{"compound": "Mg2ZnS3", "space_group": "Cc, No. 9", "system": "(13-3) face", "method": "r2SCAN", "specific surface energy [J m-2]": 0.63}
{"compound": "HgCd2Se2S", "space_group": "Cmc2_1, No. 36", "method": "Boltzmann equation in r2SCAN+rVV10", "proportion of κL due to wave-like phonon tunnelling at 300 K (Boltzmann equation, r2SCAN) [%]": 11.23, "κL,max/κL,min at 300 K (r2SCAN, BTE)": 1.35, "smallest principal value of the lattice thermal conductivity tensor at 300 K from the Boltzmann transport equation with r²SCAN [W/m·K]": 0.80, "r2SCAN Boltzmann-equation mean phonon linewidth relative to frequency at 300 K [%]": 3.63, "mean κ_lat at T = 300 K obtained by solving the phonon Boltzmann equation with r2SCAN force constants [W/m·K]": 0.95}
{"compound": "Ca4MnO5", "space_group": "C2/m", "method": "r2SCAN", "crystal density [g/cm³]": 3.73, "E_compound − E_competing phases [meV atom⁻¹]": 29, "cohesive energy (E_coh) [eV per atom]": 5.50}
{"compound": "Nb2C", "space_group": "P-3m1", "method": "isotropic Eliashberg theory in r2SCAN", "isotropic Eliashberg Tc (r2SCAN) [K]": 0.0}